Zn2SiGeSe6 (space group R3, rhombohedral) by optB86b-vdW (remark: doubtful: it includes the strain energy of another functional's geometry) → mixing energy relative to ZnGeSe3 and ZnSiSe3 in the R-3 structure 0.556 meV/atom